formula & space group & functional & computed minimum direct band gap [eV] \\
\hline
wurtzite MnO & P6_3mc & HSE06 & 1.99 \\